At the r2SCAN meta-GGA level, NpFe (Fd-3m) shows a perceptual lightness L* of 86, a CIELAB a* of -2, a yellowness (b*) of 5 and a chroma (C*<sub>ab</sub>) of 6. At the r2SCAN meta-GGA level, ZnPtSb (F-43m) shows a perceptual lightness L* of 71, a CIELAB a* of 4, a yellowness (b*) of -1 and a chroma (C*<sub>ab</sub>) of 4. According to r2SCAN meta-GGA, Ca2Ni3PtSn4 (P-4m2) has a perceptual lightness L* of 78, a CIELAB a* of 3, a yellowness (b*) of 10 and a chroma (C*<sub>ab</sub>) of 11. At the r2SCAN meta-GGA level, ZnRh<sub>3</sub>La<sub>2</sub>Si<sub>4</sub> (P-4m2) shows a perceptual lightness L* of 75, a CIELAB a* of -1, a yellowness (b*) of 8 and a chroma (C*<sub>ab</sub>) of 8. At the r2SCAN meta-GGA level, Sc2Hf2Rh3 (R-3m) shows a perceptual lightness L* of 75, a CIELAB a* of -3, a yellowness (b*) of 13 and a chroma (C*<sub>ab</sub>) of 14. According to r2SCAN meta-GGA, YScInGa (P4mm) has a perceptual lightness L* of 81, a CIELAB a* of 0.00, a yellowness (b*) of -1 and a chroma (C*<sub>ab</sub>) of 1. At the r2SCAN meta-GGA level, CuIrMg<sub>2</sub> (P4/mmm) shows a perceptual lightness L* of 83, a CIELAB a* of 2, a yellowness (b*) of 2 and a chroma (C*<sub>ab</sub>) of 3. At the r2SCAN meta-GGA level, PtNi<sub>2</sub>Hf<sub>2</sub> (P4/mbm) shows a perceptual lightness L* of 77, a CIELAB a* of 2, a yellowness (b*) of 8 and a chroma (C*<sub>ab</sub>) of 8.